Relaxed structures from a DFT study of an O vacancy near the interface of Al2O3 on In-terminated InP(001)

They can include metastable forms and reference structures, such as a clean host or a free molecule. Learned potentials proposed many of the starting structures, and made any amorphous part.

A reaction's end (Al58H4In56O97P48, charge +2), relaxed in HSE06:
263
Lattice="11.8136 0 0 0 11.8136 0 0.3338 0.4991 31.6408" pbc="T T T"
In 6.46 5.734 0.022
In 0.533 0.124 0.098
O 7.894 10.815 0.129
In 8.997 3.076 0.176
In 2.778 3.33 0.249
In 11.489 6.343 0.203
In 6.089 0.027 0.443
In 2.951 9.091 0.993
In 8.94 9.23 0.962
P 4.533 4.765 1.556
P 7.421 1.781 1.701
P 10.299 4.666 1.707
P 1.553 1.726 1.823
P 7.32 7.491 1.789
P 1.366 7.433 1.853
P 10.655 10.791 1.88
P 4.553 10.646 2.039
In 5.903 3.277 3.139
In 8.968 0.323 3.208
In 11.83 3.21 3.184
In 3.064 6.081 3.216
In 8.851 6.098 3.264
In 0.056 9.123 3.328
In 2.981 0.342 3.381
In 5.973 9.002 3.37
P 4.535 1.798 4.736
P 10.365 1.799 4.739
P 1.538 4.642 4.682
P 7.375 4.651 4.732
P 10.358 7.599 4.712
P 7.494 10.591 4.678
P 4.412 7.6 4.773
P 1.553 10.582 4.788
In 5.99 0.245 6.156
In 11.834 0.27 6.166
In 2.996 3.207 6.199
In 8.875 3.223 6.212
In 0.064 6.142 6.154
In 5.935 6.142 6.204
In 8.917 9.108 6.181
In 2.997 9.117 6.255
P 1.507 1.726 7.655
P 7.421 1.724 7.681
P 4.456 4.684 7.68
P 10.376 4.7 7.66
P 1.495 7.632 7.677
P 7.413 7.649 7.651
P 4.494 10.613 7.671
P 10.374 10.599 7.653
In 8.903 0.248 9.126
In 2.98 0.259 9.121
In 5.941 3.213 9.127
In 11.837 3.197 9.111
In 2.984 6.164 9.123
In 8.897 6.185 9.112
In 5.943 9.114 9.129
In 11.83 9.124 9.121
P 10.366 1.729 10.617
P 4.444 1.753 10.595
P 1.489 4.696 10.579
P 7.41 4.72 10.598
P 4.469 7.621 10.608
P 10.358 7.657 10.614
P 1.479 10.607 10.608
P 7.422 10.588 10.602
In 5.946 0.28 12.015
In 8.893 3.243 12.035
In 2.977 3.255 12.033
In 11.83 6.154 12.04
In 2.943 9.086 12.01
In 11.822 0.255 12.104
In 5.946 6.171 12.104
In 8.862 9.105 12.076
P 4.441 10.574 13.416
P 1.483 1.824 13.524
P 7.353 1.834 13.496
P 1.517 7.587 13.54
P 4.446 4.686 13.579
P 10.36 4.706 13.553
P 7.433 7.628 13.62
P 10.299 10.589 13.584
In 3.073 0.352 14.81
In 8.792 0.363 14.93
In 11.739 8.96 14.937
In 5.897 9.184 14.934
In 11.886 3.324 15.034
In 5.834 3.166 15.08
In 2.983 6.137 15.052
In 8.869 6.07 15.083
P 1.489 10.623 16.11
P 10.292 1.867 16.419
P 7.204 10.82 16.398
P 4.598 1.436 16.511
P 4.561 7.628 16.488
P 7.371 4.611 16.616
P 10.346 7.532 16.614
P 1.498 4.772 16.659
In 11.505 11.753 17.359
In 2.931 9.161 17.527
In 8.784 9.304 17.542
In 2.99 2.937 17.612
In 6.382 6.529 17.93
In 8.852 3.122 18.125
In 11.979 6.399 18.317
O 10.127 10.715 18.426
O 1.391 8.055 18.451
In 6.372 11.973 18.605
O 7.422 8.126 18.67
H 1.553 2.197 18.862
O 7.915 1.541 19.151
O 4.348 3.256 19.182
H 9.769 4.167 19.172
O 2.535 10.3 19.282
H 2.364 5.358 19.669
O 7.844 10.603 19.662
O 4.568 0.529 19.809
O 3.222 5.842 19.786
Al 1.265 9.15 19.821
O 0.785 4.699 19.912
O 5.912 5.881 19.924
O 5.216 9.712 19.879
Al 4.612 4.721 20.037
Al 6.859 9.177 20.006
Al 9.709 10.663 20.168
Al 1.116 2.996 20.306
Al 3.9 10.754 20.328
O 11.588 9.827 20.391
O 11.622 7.092 20.553
Al 4.462 2.135 20.752
Al 8.066 1.438 20.939
O 11.439 2.406 21.006
O 6.308 2.15 21.131
O 2.235 8.366 21.115
O 9.754 0.387 21.192
O 2.584 2.899 21.261
Al 3.007 6.851 21.279
O 9.373 9.374 21.337
Al 0.346 5.638 21.358
O 7.038 8.125 21.444
Al 10.94 8.484 21.548
O 4.758 3.947 21.605
Al 6.121 6.633 21.563
O 8.583 3.049 21.689
O 3.098 10.653 22.001
Al 10.279 3.312 22.125
O 2.007 5.658 22.142
Al 11.29 0.913 22.181
Al 6.723 3.619 22.16
O 4.477 6.813 22.162
O 7.454 12.019 22.162
O 4.316 1.118 22.353
O 10.89 4.943 22.37
O 6.897 5.378 22.538
O 1.219 0.881 22.649
Al 3.028 4.058 22.625
Al 8.403 8.486 22.628
O 9.883 7.436 22.675
Al 2.104 9.27 22.677
Al 6.009 1.03 22.825
O 0.305 9 22.827
Al 2.871 12.115 23.024
Al 8.919 11.485 23.137
O 10.778 11.414 23.332
O 10.916 2.259 23.417
O 6.516 2.625 23.59
Al 10.204 6.069 23.705
O 1.587 3.711 23.792
O 2.872 8.087 23.783
O 8.541 9.894 23.796
O 4.11 4.72 23.889
O 7.598 7.644 24.021
Al 1.157 2.015 24.085
Al 3.775 6.533 24.054
Al 11.763 10.194 24.095
O 8.811 1.094 24.222
Al 7.202 5.968 24.249
O 1.784 10.328 24.288
O 8.903 5.146 24.424
O 2.814 1.237 24.564
O 11.696 6.331 24.627
O 6.171 12.181 24.573
Al 7.291 1.707 24.862
Al 1.15 5.091 24.911
O 5.299 6.807 24.873
Al 10.247 1.637 25.197
Al 2.403 8.945 25.274
Al 8.181 8.895 25.279
O 12.043 1.419 25.439
Al 5.012 4.54 25.414
O 6.755 4.724 25.415
O 2.587 5.945 25.403
O 10.962 9.537 25.49
O 6.367 9.528 25.559
O 9.446 7.525 25.738
Al 8.492 4.122 25.921
Al 11.361 7.742 25.916
O 10.204 3.327 25.989
Al 3.705 1.382 26.12
O 4.615 2.943 26.137
Al 5.413 8.14 26.069
Al 6.083 11.193 26.074
O 7.822 2.491 26.274
O 1.242 8.294 26.39
O 3.734 8.716 26.367
O 9.717 0.456 26.541
O 1.037 4.256 26.475
O 4.567 11.778 26.728
O 8.578 9.689 26.875
Al 10.245 10.504 26.948
Al 0.735 0.968 27.047
O 4.486 5.304 27.02
Al 2.611 5.066 27.191
O 11.094 6.528 27.237
O 6.566 7.429 27.249
O 2.381 1.428 27.319
Al 11.4 3.597 27.283
Al 9.329 6.632 27.261
O 12.058 11.164 27.262
O 6.931 12.077 27.398
O 8.642 5.04 27.452
Al 8.408 1.283 27.646
Al 2.596 8.069 27.773
Al 4.816 3.625 27.912
O 11.514 1.994 28.061
O 1.919 6.413 28.13
Al 7.645 8.851 28.25
Al 5.557 6.317 28.288
O 3.08 3.772 28.384
O 4.155 7.525 28.545
O 10.798 9.441 28.452
Al 5.389 12.13 28.548
O 4.884 2.039 28.604
O 6.155 4.617 28.649
Al 12.085 6.134 28.612
O 6.061 9.677 28.576
O 8.842 7.477 28.663
O 8.554 2.681 28.78
O 11.68 4.429 28.849
Al 0.409 10.366 28.804
Al 7.88 4.257 28.939
O 1.999 9.514 28.856
Al 3.068 1.908 28.968
O 9.213 12.132 29.073
O 3.69 11.929 29.331
Al 10.664 1.229 29.458
Al 5.172 8.553 29.562
Al 9.992 8.409 29.698
O 8.449 9.544 29.741
O 11.473 7.13 29.841
O 6.128 7.099 29.93
O 11.796 11.714 29.918
Al 3.027 10.492 29.972
Al 8.05 11.204 30.023
O 6.451 12.011 30.027
O 1.723 2.132 30.14
Al 0.575 3.487 30.215
O 8.116 4.843 30.636
O 10.902 2.5 30.746
O 4.176 9.366 30.709
H 4.251 3.006 30.85
O 1.302 4.734 31.211
O 10.347 8.459 31.445
O 2.118 10.829 31.424

A reaction's end (Al58H4In56O97P48, charge +2), relaxed in HSE06:
263
Lattice="11.8136 0 0 0 11.8136 0 0.3338 0.4991 31.6408" pbc="T T T"
In 6.463 5.742 0.022
In 0.538 0.134 0.1
O 7.895 10.814 0.128
In 8.999 3.084 0.177
In 2.777 3.337 0.242
In 11.495 6.345 0.203
In 6.095 0.029 0.447
In 2.959 9.095 0.997
In 8.945 9.233 0.961
P 4.543 4.761 1.555
P 7.435 1.779 1.703
P 10.311 4.665 1.709
P 1.568 1.728 1.824
P 7.332 7.489 1.794
P 1.378 7.429 1.852
P 10.666 10.788 1.881
P 4.566 10.643 2.045
In 5.919 3.276 3.137
In 8.983 0.321 3.209
In 11.844 3.209 3.185
In 3.079 6.079 3.214
In 8.867 6.096 3.266
In 0.071 9.119 3.325
In 2.997 0.342 3.382
In 5.988 8.999 3.374
P 4.559 1.79 4.736
P 10.387 1.79 4.741
P 1.561 4.634 4.682
P 7.396 4.642 4.733
P 10.381 7.591 4.713
P 7.516 10.584 4.68
P 4.433 7.59 4.777
P 1.575 10.573 4.785
In 6.014 0.238 6.156
In 11.858 0.258 6.164
In 3.024 3.2 6.196
In 8.9 3.214 6.213
In 0.09 6.134 6.153
In 5.96 6.132 6.204
In 8.943 9.1 6.18
In 3.021 9.109 6.255
P 1.543 1.709 7.648
P 7.445 7.634 7.649
P 7.453 1.71 7.683
P 4.488 4.669 7.683
P 10.408 4.686 7.661
P 1.525 7.618 7.679
P 4.525 10.599 7.672
P 10.406 10.583 7.655
In 3.012 0.245 9.12
In 8.936 0.231 9.126
In 5.975 3.198 9.129
In 11.878 3.179 9.1
In 3.019 6.153 9.123
In 8.932 6.173 9.111
In 5.979 9.099 9.125
In 11.86 9.105 9.124
P 4.482 1.733 10.598
P 10.422 1.701 10.608
P 1.526 4.676 10.573
P 7.455 4.699 10.597
P 4.512 7.605 10.607
P 10.393 7.636 10.623
P 1.518 10.585 10.608
P 7.465 10.562 10.604
In 5.981 0.247 12.009
In 3.016 3.24 12.027
In 8.963 3.227 12.014
In 11.866 6.123 12.04
In 2.989 9.07 12.008
In 11.858 0.219 12.111
In 5.999 6.161 12.099
In 8.901 9.084 12.093
P 4.485 10.549 13.427
P 1.526 1.799 13.516
P 7.446 1.783 13.454
P 1.558 7.562 13.526
P 4.495 4.67 13.566
P 10.401 4.681 13.565
P 7.478 7.603 13.637
P 10.351 10.551 13.61
In 3.111 0.336 14.808
In 8.828 0.318 14.953
In 5.971 3.159 14.989
In 11.911 3.263 15.028
In 3.044 6.149 15.032
In 11.786 8.899 14.962
In 5.938 9.157 14.953
In 8.932 6.062 15.113
P 1.547 10.585 16.107
P 4.759 1.398 16.429
P 7.261 10.759 16.429
P 10.328 1.832 16.458
P 4.589 7.617 16.515
P 7.4 4.604 16.613
P 1.558 4.724 16.633
P 10.458 7.442 16.665
In 3.386 3.176 17.331
In 11.485 11.632 17.304
In 8.84 9.193 17.538
In 2.96 9.137 17.589
In 6.382 6.489 17.985
In 8.831 3.091 18.141
In 0.38 6.313 18.41
O 10.111 10.666 18.431
O 1.343 8.123 18.453
In 6.381 11.908 18.646
O 7.424 8.113 18.685
H 1.016 2.001 18.773
O 4.347 3.299 19.147
O 7.897 1.52 19.174
H 1.571 1.666 19.174
H 9.726 4.11 19.214
O 2.514 10.328 19.301
O 3.258 5.973 19.682
O 7.841 10.61 19.7
O 4.534 0.569 19.791
O 5.235 9.796 19.826
Al 1.232 9.175 19.861
O 0.502 4.72 19.957
Al 4.492 4.816 19.996
O 5.968 5.813 19.951
Al 6.858 9.179 20.009
Al 9.696 10.671 20.183
Al 3.886 10.79 20.33
O 11.578 9.91 20.442
Al 0.967 3.174 20.548
O 11.642 7.193 20.601
Al 4.457 2.179 20.715
Al 8.023 1.462 20.964
O 6.273 2.191 21.126
O 11.338 2.417 21.069
Al 2.986 6.829 21.145
O 2.233 8.389 21.125
O 2.515 2.913 21.206
O 9.707 0.384 21.254
O 9.35 9.373 21.335
Al 0.282 5.734 21.419
O 6.994 8.133 21.453
O 4.668 3.968 21.564
Al 6.071 6.631 21.561
Al 10.932 8.54 21.595
O 8.528 3.077 21.721
O 3.099 10.677 22.008
O 1.976 5.666 22.109
Al 11.241 0.937 22.243
Al 10.198 3.366 22.209
Al 6.678 3.652 22.157
O 4.422 6.83 22.155
O 7.394 12.048 22.175
O 4.265 1.167 22.336
O 10.85 4.987 22.434
Al 3.028 4.102 22.587
O 6.843 5.395 22.565
Al 8.376 8.495 22.627
O 1.188 0.921 22.672
O 9.877 7.478 22.712
Al 2.118 9.273 22.683
Al 5.952 1.065 22.833
O 0.312 9.039 22.859
Al 2.844 12.129 23.034
Al 8.883 11.508 23.132
O 10.755 11.44 23.387
O 10.858 2.288 23.463
O 6.467 2.654 23.591
O 1.579 3.725 23.764
Al 10.162 6.138 23.79
O 2.883 8.13 23.815
O 8.514 9.912 23.786
O 4.101 4.737 23.872
Al 3.774 6.562 24.003
O 7.588 7.656 24.031
Al 1.175 2.037 24.122
Al 11.776 10.231 24.124
O 8.768 1.105 24.235
Al 7.152 5.986 24.267
O 1.798 10.376 24.303
O 8.868 5.154 24.439
O 6.117 0.4 24.582
O 2.81 1.252 24.578
O 11.706 6.362 24.639
Al 7.251 1.735 24.861
Al 1.152 5.109 24.896
O 5.293 6.82 24.86
Al 10.223 1.647 25.203
Al 8.179 8.91 25.27
Al 2.421 8.991 25.292
Al 4.979 4.561 25.408
O 6.724 4.735 25.434
O 2.592 5.951 25.391
O 12.032 1.445 25.454
O 10.968 9.551 25.505
O 6.364 9.547 25.56
O 9.467 7.514 25.701
Al 8.463 4.133 25.932
Al 11.388 7.765 25.923
O 10.178 3.335 26.007
Al 3.703 1.394 26.133
O 4.594 2.963 26.138
Al 5.413 8.153 26.06
Al 6.068 11.209 26.076
O 7.795 2.502 26.28
O 1.259 8.325 26.401
O 3.747 8.74 26.388
O 9.709 0.464 26.547
O 1.028 4.265 26.459
O 4.557 11.787 26.747
O 8.585 9.68 26.871
O 4.476 5.324 27.024
Al 10.244 10.514 26.955
Al 0.729 0.984 27.057
Al 2.605 5.079 27.181
Al 9.335 6.643 27.247
O 11.1 6.554 27.24
O 6.561 7.44 27.243
O 2.376 1.439 27.328
Al 11.394 3.607 27.278
O 12.056 11.179 27.269
O 6.925 12.082 27.401
O 8.634 5.059 27.456
Al 8.397 1.295 27.647
Al 2.603 8.084 27.781
Al 4.809 3.643 27.91
O 11.51 2.008 28.071
O 1.919 6.426 28.123
Al 7.645 8.854 28.249
Al 5.553 6.33 28.288
O 3.071 3.786 28.382
O 10.802 9.453 28.458
O 4.881 2.055 28.6
Al 12.088 6.147 28.612
O 4.154 7.533 28.564
O 6.068 9.686 28.583
Al 5.386 12.145 28.554
O 6.148 4.632 28.654
O 8.848 7.488 28.65
O 8.543 2.693 28.781
O 11.681 4.442 28.843
Al 0.412 10.378 28.81
Al 7.875 4.271 28.941
O 2.003 9.529 28.866
Al 3.067 1.924 28.973
O 9.208 12.143 29.075
O 3.691 11.948 29.345
Al 10.66 1.238 29.462
Al 5.178 8.565 29.569
Al 9.995 8.414 29.697
O 8.453 9.548 29.739
O 11.478 7.139 29.842
O 6.14 7.114 29.931
O 11.796 11.726 29.924
Al 3.031 10.507 29.98
Al 8.047 11.207 30.021
O 6.452 12.022 30.031
O 1.723 2.146 30.146
Al 0.573 3.499 30.21
O 8.117 4.852 30.639
O 10.9 2.513 30.746
O 4.185 9.382 30.715
H 4.252 3.023 30.839
O 1.3 4.744 31.209
O 10.345 8.457 31.445
O 2.123 10.838 31.434
